CH3N(C)CH* dissociation into CH3NC* and CH* on Ru(0001) by harmonic transition-state theory on rev-vdW-DF2 (remark: this method missed its lab check on barriers) → log10 of the forward rate constant in s⁻¹ (200 °C) 9.2, log10 of the forward rate constant in s⁻¹ (300 °C) 9.9, log10 of the forward rate constant in s⁻¹ (400 °C) 10.5, log10 of the backward rate constant in s⁻¹ (300 °C, per site at unit coverages) 2.3